Computed values

We ran LAK on r²SCAN geometries on Si-doped InP (F-43m, 6.25% of P sites substituted, 1.2×10²¹ cm⁻³) (regular array of uncharged dopant atoms, r2SCAN+rVV10-optimized cell of the undoped host, spin-orbit effects omitted) (remark: the same calculation in HSE06 missed its lab check; the mass is rough, as the band is strongly mixed) and found that its m*_opt (holes) is 0.561 m0 and its bare plasma frequency ω_p is 1.74 eV.